Calculated properties

1. amorphous In-Ga-Zn oxide (In:Ga:Zn = 1:3:2), Zn atom (neighbours O at 1.87, 1.97, 1.99 and 2.00 Å; nearest metal Zn at 3.08 Å; 2.41 Å from the defect) at interstitial H (charge +1; as a hydroxyl; nearest metals Zn at 2.4 Å, In at 2.4 Å, Zn at 2.5 Å, Zn at 2.7 Å and Zn at 2.7 Å): r2SCAN meta-GGA (remark: not checked against measurements; a learned potential made the glass; without the cell's charged background, about 0.2 eV higher per unit of positive charge; with the core hole its sign may differ) initial-state zinc 1s core-electron binding energy minus its mean value in the film without defects 0.08 eV, ΔE_B(Zn 1s, initial state) with respect to the same site in the defect-free cell 0.60 eV
2. fragmentation of an isolated CoBr(CO) molecule into CoBr⁻ and CO upon electron attachment: CCSD(T)//ωB97X-D3(BJ) (remark: not checked against measurements; a ground state's spin is unsure) 0 K thermochemical limit for the reaction 0.38 eV
3. gas-phase oxidative-addition pathway from RhCl(CO) + H2O to RhH(OH)Cl(CO): ωB97X-D3(BJ) Hirshfeld charge of Rh in the first reactant 0.40 e, length of the oxygen–hydrogen bond that reacts in the second reactant 0.96 Å, O–H Mayer bond order in the second reactant (reacting bond) 1.00, q(O) (Hirshfeld, second reactant) -0.33 e
4. non-crystalline In–Ga–Zn oxide with [In]:[Ga]:[Zn] = 2:1:3, H atom (of a hydroxyl; nearest O at 0.974 and 2.09 Å; its O has Zn at 2.16 Å (which has 6 O), In at 2.19 Å (5 O), Zn at 2.28 Å (5 O)) at interstitial H (charge -1; as a hydroxyl; nearest metals Zn at 2.5 Å, Zn at 2.5 Å, Zn at 2.6 Å, In at 2.7 Å and In at 2.7 Å): HSE06 on r2SCAN geometries (remark: such values missed their lab check, which had only other elements; a learned potential made the glass; metals trap two of the electrons, and in HSE06 such forms are almost never as stable as charge +1; includes a lasting rearrangement of the glass) C_Q(²H) 0.272 MHz, asymmetry parameter of the nuclear quadrupole interaction 0.04
5. an extra Na atom in amorphous TeO2, charge +1, mean over cells' lowest sites: r2SCAN meta-GGA (remark: this method missed its lab check; a learned potential made the glass) shortest interatomic distance from Na 2.25 Å
6. Si-terminated hexagonal MoSi2(10-11) with adsorbed CH3CHC: optB88-vdW//rev-vdW-DF2 (remark: the same calculation in rev-vdW-DF2 missed its lab check) E_f (vs. CH4(g), H2(g)) 2.41 eV
7. cubic NbRh3 (space group Pm-3m, No. 221), no grain boundaries, completely diffuse surface scattering, orientation average: r2SCAN + SOC + a Boltzmann size-effect model (remark: not checked against measurements; its bulk resistivity comes from a calculation that missed its lab check) film resistivity ρ at t = 5 nm, T = 295 K 17.9 μΩ cm, film resistivity ρ at t = 10 nm, T = 295 K 13.5 μΩ cm, film resistivity ρ at t = 20 nm, T = 295 K 11.1 μΩ cm, film resistivity ρ at t = 50 nm, T = 295 K 9.53 μΩ cm
8. gas-phase ion-pair formation e⁻ + AlMe(OH)2 → Al(OH)2⁺ + CH3⁻ + e⁻: r2SCAN-D4//ωB97X-D3(BJ) (remark: not checked against measurements; a structure keeps a stray imaginary mode) 0 K thermochemical limit for the reaction 10.84 eV
9. gaseous CF3CH2I, name: 1,1,1-trifluoro-2-iodoethane: binary-encounter-Bethe (BEB) theory on Hartree-Fock orbitals with an ωB97M-V threshold (remark: not checked against measurements) electron-impact ionization rate constant (Maxwellian EEDF, T_e = 2 eV) 3.8e-16 m³/s, electron-impact ionization rate constant (Maxwellian EEDF, T_e = 3 eV) 2.7e-15 m³/s, electron-impact ionization rate constant (Maxwellian EEDF, T_e = 5 eV) 1.6e-14 m³/s, electron-impact ionization rate constant (Maxwellian EEDF, T_e = 10 eV) 7.6e-14 m³/s
10. amorphous InGaZnO4 of low density (4.75 g/cm³), O atom (of a hydroxyl; neighbours Zn at 2.21 Å (which has 4 O), In at 2.26 Å (6 O), In at 2.43 Å (6 O); H at 0.973 Å; 0.97 Å from the defect) at interstitial H (charge +1; as a hydroxyl; nearest metals Zn at 2.6 Å, In at 2.6 Å, In at 2.7 Å, Ga at 3.3 Å and Ga at 3.6 Å): r2SCAN ΔSCF (remark: a learned potential made the glass; includes a lasting rearrangement of the glass; without the cell's charged background, about 0.2 eV higher per unit of positive charge) O 1s core-level shift (CLS) from the mean O binding energy in the pristine film 1.59 eV
11. baddeleyite (ZrO2), germanium-for-zirconium substitution (Ge_Zr), charge +1, spin 1/2, about C1 symmetry, nucleus: O with 1 Ge at 1.92 Å and 3 Zr at 2.26 to 2.79 Å, 2.47 Å from the atom with the most spin: HSE06 hybrid DFT net p-electron spin within the atom's projector augmented-wave sphere 0.087 electrons
12. rock-salt MgO, boron-for-magnesium substitution (B_Mg), global-minimum configuration found for each charge state: r2SCAN meta-GGA (remark: not checked against measurements) relaxation volume in charge state -1 with the Fermi level at the valence band maximum 10.5 Å³, Ω_rel for q = -1 with E_F at the conduction-band minimum 0.7 Å³, min. slope of formation energy vs. (001) biaxial tensile strain across orientational variants of the defect, q = -1, E_F = VBM -252 meV/%, maximum dE_f/dε over defect orientations for biaxial tensile strain in the (001) plane, q = -1, E_F at the VBM -102 meV/%, minimum ∂E_form/∂ε over orientations, uniaxial tension along [110] with lateral relaxation, charge state -1, Fermi level at E_v -120 meV/%, max. dE_f/dε over orientations (uniaxial stress ∥ [110], tensile ε > 0, q = -1, E_F = E_VBM) -49 meV/%
13. t-HfO2 (101) slab in vacuum (P42/nmc, 6 cation layers), indexed on a 3.6 × 3.6 × 5.2 Å cell, bare, doped with 1 La for Hf and 1 interstitial H per 45 Å² cell, dopants in the outermost cation layer: LDA on r2SCAN+rVV10 geometries (remark: not checked against measurements; the doped film is only metastable) energy to dissolve hexagonal La2O3 along with H2O in the host and precipitate monoclinic HfO2 -2.657 eV per La, Δ(E_vac,near − E_vac,far) on doping (faces near to and far from the dopants) -1.30 eV
14. gaseous Rh(iPr-amd)(CO)⁺, cation of: carbonyl(N,N'-diisopropylacetamidinato)rhodium: ωB97M-V//ωB97X-D3(BJ) spin multiplicity of the ground state 2
15. a shorted capacitor of wurtzite Al0.67Sc0.33N (0001) between Al(111) electrodes, 8 cation planes thick, ordered alloy with zigzag chains of the rarer cation, fcc Al strained to fit the film, abrupt single-domain model, with 1/3 N removed and 1/3 O added for each outermost cation at its top interface, at the bottom electrode: PBEsol with a finer k-mesh on r2SCAN+rVV10 geometries (remark: the same calculation in r2SCAN+rVV10 missed its lab check; an electrode reconstructed; a band edge may be pinned at the Fermi level; includes any change in the interface's bonding) ΔΦ_B for electrons (P away from electrode − P toward electrode) -0.18 eV
16. bare Cu(111), bis(ethylcyclopentadienyl)ruthenium adsorbed on a full inhibitor layer of aniline (bound by aniline → C6H6N* + ½ H2; 5.4 per nm²), less one molecule per cell,, 1.48 nm² cell, gas at 10 Pa: transition-state theory on r2SCAN+rVV10 (remark: not checked against measurements; with estimated vibrations) log₁₀ of the equilibrium fractional surface coverage of the undissociated molecule at 250 °C, reactions excluded -8.7
17. hydroxylated α-Al2O3(0001) surface with 15.3 bridging OH groups per nm², band of the bend of OH bonded to two Al and Mo (the 3rd highest in wavenumber of 4 such; one mode per cell) at the reacting site after the step O-H* + MoOCl4 → O-MoOCl3* + HCl, supercell cross-section 1.4 nm²: rev-vdW-DF2 (remark: such values missed their lab check in r2SCAN+rVV10; the product may have lower forms) harmonic frequency 861 cm^-1
18. SiHI3 adsorbed on C49 TiSi2(021) with Si termination (a < c < b setting): detailed balance with unit sticking on optB88-vdW//rev-vdW-DF2 (remark: the same calculation in rev-vdW-DF2 missed its lab check on binding energies) log10 of the thermal desorption rate constant k_des in s⁻¹ at 200 °C 10.0, log10 of the thermal desorption rate constant k_des in s⁻¹ at 300 °C 11.1, log10 of the thermal desorption rate constant k_des in s⁻¹ at 400 °C 11.9
19. hexagonal Ru (space group P63/mmc, No. 194), ledge along [0001] on the (10-10)-oriented surface, single-layer height, without reconstruction: LDA on rescaled PBEsol geometries (remark: not checked against measurements; fitted to a few narrow terraces) step-step interaction coefficient A (energy per unit length A/w², terrace width w) 259 meV Å
20. gaseous Ta(NtBu)⁻, triplet, anion of: (tert-butylimido)tantalum: ωB97X-D3(BJ) Ta partial atomic charge (Hirshfeld) -0.45 e, NtBu Hirshfeld charge -0.55 e, Hirshfeld spin on Ta 2.02, net spin on the NC(CH₃)₃ ligand by Hirshfeld partitioning -0.02
21. Si-I, interstitial molybdenum atom (Mo_i), spin state with total moment 1 μB for defect charge +1 and 0 μB for defect charge 0: HISS (remark: such values missed their lab check) vertical emission energy for radiative electron capture at charge state +1 0.80 eV, vertical defect-to-conduction-band transition energy, initial charge 0 0.99 eV, vertical optical emission energy, defect to valence band, charge 0 before capture 0.42 eV, vertical optical ionization energy, hole to the valence band, initial charge state +1 0.62 eV
22. SiGe (F-43m) with Tl on 3.12% of the Ge sites (7.3×10²⁰ cm⁻³), ordered alloy, periodic array of neutral dopants, at the undoped r2SCAN lattice, no spin-orbit coupling: r2SCAN meta-GGA (remark: not checked against measurements) band velocity at E_F normalised to the undoped value after correction for band folding by the dopant array 0.98, unfolded-band spectral weight at k_F 76 %, contribution of thallium orbitals to the band on the Fermi surface (FS) 8.3 %, percentage contribution of the replaced atom to the undoped band at the Fermi level 1.9 %
23. gas-phase EI fragmentation pathway MoClBr2 + e⁻ → MoBr2 + Cl⁺ + 2e⁻: r2SCAN-D4//ωB97X-D3(BJ) (remark: not checked against measurements) 0 K thermochemical limit for the reaction 17.05 eV
24. Na on Ti's site in amorphous TiSi, mean over sites: r2SCAN meta-GGA (remark: not checked against measurements; a learned potential made the glass; sites were chosen for an easy hop of the host's atom) dopant–vacancy pair binding energy, adjacent Ti vacancy, positive if attractive 0.30 eV